Task: estimate the r2SCAN + T-matrix and Boltzmann transport result for the Zn_i defect in alpha-gallium mononitride (charge +2, no free-carrier scattering, averaged over directions) (remark: this method missed its lab check on dopants that give free carriers; the defect's scattering is probably a little low).
Answer: lattice thermal conductivity at 300 K (1e17 defects/cm³) 240 W/(m K), lattice thermal conductivity at 300 K (1e18 defects/cm³) 234 W/(m K), lattice thermal conductivity at 300 K (1e19 defects/cm³) 193 W/(m K), lattice thermal conductivity at 300 K (1e20 defects/cm³) 99.2 W/(m K) and lattice thermal conductivity at 300 K (1e21 defects/cm³) 37.3 W/(m K)

Q: What does rev-vdW-DF2//r2SCAN+rVV10 give for HfCl4 adsorbed on a full inhibitor layer of aniline (bound by aniline + OH* → C6H6N* + H2O; 2.7 per nm²), less one molecule per cell, on amorphous MoO3, OH coverage 4.1 nm⁻² (native MoOx model) (1.46 nm² cell) (remark: not checked against measurements; one patch of a glass that a learned potential made)?
A: The molecular adsorption energy (negative if bound) is -1.14 eV.

Q: What does r2SCAN-D4//ωB97X-D3(BJ) give for the gas-phase dissociative electron attachment e⁻ + SnCl3(NMe2) → SnCl3⁻ + NMe2 (remark: not checked against measurements)?
A: The thermochemical threshold energy at 0 K is -1.80 eV.

Q: What does HSE06 on r2SCAN+rVV10 geometries give for antipolar orthorhombic (Pbca) HfO2 with uncompensated vacancies on 3.12% of the O sites (stress-free, Hf32O62 cell) (remark: not checked against measurements)?
A: The highest filled level relative to the polar Pca21 phase's (aligned at the anions) is -0.03 eV and the lowest empty level relative to the polar Pca21 phase's (aligned at the anions) is 0.06 eV.

Q: What does r2SCAN-D4//PBE0-D3(BJ) give for the gas-phase reaction SiH3(iBu) → SiH4 + Me2C=CH2 (remark: not checked against measurements)?
A: The reaction enthalpy at 298 K is 102.1 kJ/mol.

Q: What does scalar-relativistic ωB97M-V give for a pair of neutral Cu and Pd atoms in vacuum (lowest electronic state found, head-on collision, by centre-of-mass energy) (remark: not checked against measurements)?
A: The distance of closest approach (at 1 eV) is 1.851 Å, the distance of closest approach (at 3 eV) is 1.733 Å, the distance of closest approach (at 10 eV) is 1.541 Å, the distance of closest approach (at 30 eV) is 1.324 Å, the distance of closest approach (at 100 eV) is 1.064 Å and the distance of closest approach (at 300 eV) is 0.831 Å.

Task: estimate the r2SCAN+rVV10 result for one Rh adatom on defective free-standing monolayer 1T-PtSe2 (one Pt vacancy) (remark: this method missed its lab check; a much deeper state that heals the lattice may be missing; a lower state that displaces an atom of the sheet isn't counted).
Answer: binding energy (at its deepest site, against the free atom, positive if bound) 6.39 eV, energy relative to bulk Rh (at its deepest site) -0.60 eV and energy relative to an adatom on the pristine sheet (at its deepest site) -3.45 eV

Q: What does PBEsol on r2SCAN geometries give for Na diffusing by the vacancy mechanism in cubic zirconium(III) nitride [Fm-3m, No. 225] (on Zr's site, paired with a vacancy of Zr) (remark: the same calculation in r2SCAN missed its lab check)?
A: The activation energy of diffusion at a fixed vacancy concentration is 3.98 eV.

Q: What does LAK on r2SCAN geometries give for an O atom (bonded to 4 Zn; 3.48 Å from the defect) at interstitial H (charge +1; as a hydroxyl; nearest metals Zn at 2.4 Å, Zn at 2.4 Å, Zn at 2.5 Å, Zn at 2.9 Å and Zn at 2.9 Å) in amorphous indium-zinc oxide (1:3 In:Zn) (remark: such values missed their lab check; a learned potential made the glass)?
A: The quadrupole coupling C_Q of ¹⁷O is -1.07 MHz.

Q: What does a mean-field microkinetic model on r2SCAN+rVV10//rev-vdW-DF2 (worse than guessing on published processes) give for deposition of ruthenium on Ru(0001) by thermal ALD cycles of Ru(CH2CHCH2)2(1,5-C8H12)/HCOOH (doses: 10 Pa for 2 s then 100 Pa for 10 s, with 5 s purges, cod: 1,5-cyclooctadiene) (remark: this model missed its lab check; the model has no sink for the precursor's carbon, so any that stays limits growth; no growth of Ru, with solid C favoured; that may be false, as this functional puts deposition too far uphill)?
A: The net Ru growth per cycle (100 °C) is 0.00 atoms/nm², the net Ru growth per cycle (200 °C) is 0.00 atoms/nm² and the net Ru growth per cycle (300 °C) is 0.00 atoms/nm².

Task: estimate the DFT-r2SCAN result for a nearest-neighbor Mg_Hf–C_O pair in m-hafnium(IV) oxide (in its lowest form at each charge) (remark: not checked against measurements).
Answer: relaxation volume (charge 0) 2.7 Å³

Q: What does r2SCAN+rVV10 give for a 3-layer stack of α-In2Se3 (fourfold side down) in AbBcA BcCaB CaAbC stacking (sites lettered from the bottom, anions in capitals) (remark: not checked against measurements; rough, as the gap is nearly or fully closed)?
A: The interlayer binding energy (per interface) is 16.69 meV/Å², the electrostatic potential step (vacuum above minus below) is -2975.7 mV and the out-of-plane 2D polarization (positive upward) is -26.347 pC/m.

Q: What does binary-encounter-Bethe (BEB) theory on Hartree-Fock orbitals with an ωB97M-V threshold give for gaseous TaBr5 (name: tantalum pentabromide) (remark: not checked against measurements; Hartree-Fock's electronic state may differ from DFT's)?
A: The peak total electron-impact ionization cross section is 22.7 Å² and the electron energy at the peak of the ionization cross section is 64 eV.

Task: estimate the r2SCAN with a full core hole result for an O atom (neighbours Ga at 1.88 Å (which has 4 O), Zn at 1.94 Å (4 O), Zn at 2.03 Å (4 O), Ga at 2.23 Å (5 O)) in amorphous In-Ga-Zn oxide (In:Ga:Zn = 2:1:1) (defect-free, quenched sample 1, 1 eV broadening, energy scale calibrated to ZnO's measured peak) (remark: such values missed their lab check; a learned potential made the glass).
Answer: onset of the O K-edge absorption (where the cross-section reaches 0.25 Mb) 532.56 eV, centroid of the O K-edge absorption (over 528 to 548 eV) 538.28 eV, peak energy of the O K-edge absorption (1st of 2 peaks) 534.8 eV and peak energy of the O K-edge absorption (2nd of 2 peaks) 537.3 eV

Task: estimate the B2GP-PLYP-D3(BJ)//ωB97X-D3(BJ) result for the gas-phase dissociative electron attachment e⁻ + Rh(CO)3(NO) → Rh(CO)3 + NO⁻ (remark: not checked against measurements; the double hybrid and the other functionals disagree).
Answer: thermochemical threshold energy at 0 K 2.26 eV

Q: What does r2SCAN ΔSCF give for a nearest-neighbor V_O–Si_Al pair in α-aluminum(III) oxide [R-3c, No. 167] (charge -1, atom: Si with 2 O at 1.84 to 1.87 Å and 1 Al at 2.34 Å, part of the defect) (remark: such values missed their lab check; the frozen core may make Si's shifts 10 to 20% too large)?
A: The core-level Si 2p binding-energy shift (relative to Si on Al's site at charge +1) is -4.62 eV, the initial-state part of the Si 2p shift (relative to Si on Al's site at charge +1) is -4.07 eV and the final-state (screening) part of the Si 2p shift (relative to Si on Al's site at charge +1) is -0.55 eV.

Task: estimate the r2SCAN+rVV10 result for the etch step (*N)SiF3 + HF(g) + HF(g) → *NH + HF(g) + SiF4(g) (HF breaking the last Si-N back bond, with a second HF as the proton's relay; once the site has reacted with 2 HF) on amorphous Si3N4 with 4.3 F and 4.3 NH per nm² (at the Si that starts bonded to F at 1.57, F at 1.57, F at 1.58 and N at 1.68 Å, whose 1.68 Å bond breaks, 1.16 nm² cell) (remark: one patch of a glass that a learned potential made; one site of one small amorphous model; the reference surface relaxed to a lower form; the surface is metastable, as it has a lower form).
Answer: highest occupied level of the slab (before the step, relative to vacuum) -6.39 eV and lowest unoccupied level of the slab (before the step, relative to vacuum) -2.17 eV

Task: estimate the scalar-relativistic r2SCAN result for an isolated pair of neutral B and La atoms (lowest electronic state found, relative to the separate atoms) (remark: not checked against measurements).
Answer: interaction energy (0.15 Å apart) 9260.9 eV, interaction energy (0.2 Å apart) 5346.4 eV, interaction energy (0.25 Å apart) 3306.8 eV, interaction energy (0.3 Å apart) 2175.0 eV, interaction energy (0.35 Å apart) 1510.6 eV and interaction energy (0.4 Å apart) 1090.8 eV

Task: estimate the rev-vdW-DF2 result for one Ni atom adsorbed on bare β-Mo2N-type tetragonal W2N(001) (remark: the surface is metastable, as it has a lower form).
Answer: distance to the nearest N atom (at the easiest hop's saddle) 1.83 Å, height above the clean surface's outermost atom (at the easiest hop's saddle) 1.49 Å, Bader charge (at the easiest hop's saddle) -0.08 e and magnitude of its Hirshfeld spin moment (at the easiest hop's saddle) 0.00 μB

Q: What does LAK on r2SCAN geometries give for a Zn atom (bonded to 3 O and 1 H; to 3 O without the defect; 1.78 Å from the defect) at interstitial H (charge -1; as H on metal; nearest metals Zn at 1.6 Å, Zn at 1.8 Å, Zn at 1.9 Å, Zn at 3.3 Å and Zn at 3.4 Å) in amorphous gallium-zinc oxide (1:5 Ga:Zn) (remark: such values missed their lab check; a learned potential made the glass; usually not the lowest form at this charge)?
A: The quadrupole coupling C_Q of ⁶⁷Zn is -26.1 MHz.

Task: estimate the r2SCAN+rVV10 result for a freestanding (0001)-oriented film of wurtzite AlN (P63mc, 7 cation layers thick) (2×2 cell, with 3 × (OH⁻ added on the positive face and H⁺ added on the negative face) per 33 Å² cell) (remark: not checked against measurements).
Answer: mean bond length in cation layer 7 (counted from the polarization's positive face) 1.876 Å

Task: estimate the HISS result for one added water molecule (whole or as two hydroxyls) in amorphous In-Zn oxide (In:Zn = 1:1) (at a site beside a void where it rests at charge 0 as two hydroxyls, with O bonded to Zn at 1.95 Å, Zn at 2.12 Å, In at 2.15 Å, and O bonded to Zn at 2.01 Å, Zn at 2.14 Å, Zn at 2.23 Å) (remark: a learned potential made the glass; not checked against measurements, and a related check on crystals missed; one site in one model; includes a lasting rearrangement of the glass).
Answer: energy as two hydroxyls less that as the whole molecule 0.02 eV

Q: What does DFT (LDA) give for La-doped wurtzite AlN with La on 8.33% of cation sites, confined to alternate (0001) planes (stress-free, Al44La4N48 cell, lowest unconstrained path found for polarization reversal in 48 formula units) (remark: not checked against measurements)?
A: The switching barrier is 79.1 meV per formula unit.

Task: estimate the r2SCAN+rVV10 result for the reaction Ga(CH3)* + F* + CH4(g) → Ga(CH3)2* + HF(g) at a top Ga atom (originally bonded to 3 F and 2 O) on F-terminated β-Ga2O3(010) (11.6 F/nm²) (1.37 nm² cell) (remark: not checked against measurements; a state may be metastable; the surface is metastable, as it has a lower form).
Answer: reaction energy of the ligand's uptake 2.32 eV

Q: What does DFT-PBEsol give for chemical (antisite) disorder in cubic rhodium aluminide [Pm-3m, No. 221] (long-range order parameter 0.00, where 1 is ordered and 0 random) (remark: the lattice partly rebuilt itself on relaxing; a cell changed shape, which a film might not allow; not fully relaxed)?
A: The shortest distance from Al to the nearest Al is 2.50 Å, the shortest distance from Al to the nearest Rh is 2.30 Å and the shortest distance from Rh to the nearest Rh is 2.46 Å.

Task: estimate the rev-vdW-DF2//r2SCAN+rVV10 result for the etch step (*Si)2(*SiH)SiH + HF(g) + HF(g) → (*Si)2(*SiH)SiF + HF(g) + H2(g) (HF replacing H, with a second HF as the proton's relay) on Si(100)(2×1)-H, one H atop each dimer atom (1.18 nm² cell) (remark: not checked against measurements).
Answer: co-adsorption energy of both molecules before reaction (negative if bound) -0.48 eV, reaction energy (from the separated reactants to the separated products) -0.98 eV, reaction energy (from the separated reactants to the adsorbed products, before desorption) -1.37 eV and desorption energy of both gaseous products 0.38 eV

Task: estimate the r2SCAN with HSE06 band edges + a polaron self-interaction correction result for Mo on Ti's site in tetragonal BaTiO3 [P4mm] (remark: the perfect host is probably unstable at 0 K).
Answer: zero phonon line (hole capture at charge +1) 2.46 eV, relaxation energy (hole capture at charge +1) 0.87 eV, mean phonon energy (hole capture at charge +1) 77 meV, lower bound on the Huang Rhys factor (hole capture at charge +1) 11.4, classical barrier to nonradiative capture (hole capture at charge +1) 0.73 eV and emission width at 300 K (hole capture at charge +1) 0.64 eV

Q: What does B2GP-PLYP-D3(BJ)//ωB97X-D3(BJ) give for the gas-phase dissociative electron attachment e⁻ + HfH3Cl → HfH3 + Cl⁻ (remark: not checked against measurements)?
A: The thermochemical threshold energy at 0 K is 2.13 eV.

Task: estimate the optB88-vdW//rev-vdW-DF2 result for the surface reaction CH3N* → CH2N* + H* on the Al-terminated γ-TiAl(110) surface (remark: the same calculation in rev-vdW-DF2 missed its lab check).
Answer: activation barrier from the adsorbed reactant 0.97 eV

Task: estimate the r2SCAN+rVV10 result for a surface Y atom (bonded to 5 O; 1.2 Å below the surface's top heavy atom; one of 3 alike) of hydroxyl-terminated bixbyite Y2O3(111) with 3.1 bridging OH groups per square nanometer.
Answer: shortest bond length Y-O 2.18 Å and longest bond length Y-O 2.43 Å

Q: What does DFT-HSE06 give for Hg on C's site in C [Fd-3m] (net spin 3 μB at charge +1 and 2 μB at charge 0) (remark: the spin is unsure)?
A: The transition level above valence band (+1/0) is 1.70 eV and the transition level below conduction band (+1/0) is 3.59 eV.

Task: estimate the RPBE-D3//r2SCAN+rVV10 result for pyridine adsorbed on hydroxylated monoclinic ZrO2(-111), with 4.5 bridging OH per nm² (coverage 0.75 per nm², intact) (remark: not checked against measurements).
Answer: adsorption energy (negative if bound) -1.03 eV